Calculated properties

At the transition-state theory on optB88-vdW//r2SCAN+rVV10 (no better than guessing on published processes) level, the initial uptake of bis(cyclopentadienyl)ruthenium after the inhibitor butylphosphonic acid (100 Pa; a layer with a one-molecule gap in each cell wherever it stays) on bare ruthenium(0001) versus amorphous SiO2, OH coverage 4.1 nm⁻² (precursor gas at 10 Pa) (remark: r2SCAN+rVV10 missed its lab check on sticking probabilities; first steps on ideal surfaces, not a film's selectivity; one patch of a glass that a learned potential made; the slab has a lower form; this approach missed its lab check on selectivity; uptake on Ru(0001) is rough) shows a log10 of the ratio of the uptake rate on Ru(0001) to that on SiO2 at 250 °C of -3.6.